First-principles data

Al(C2H5)3* ⟶ Al(C2H5)2* + C2H5* on Al/Ni-terminated NiAl(110) with a PF3 areal density of 2.1 per nm², A = 0.94 nm² by rev-vdW-DF2 => Al-C distance in the transition state (breaking bond) 2.81 Å, magnitude of the transition state's imaginary frequency (rigid slab) 21 cm-1, net Bader charge on the adsorbate in the transition state -0.03 e, zero-point correction to the forward barrier -0.03 eV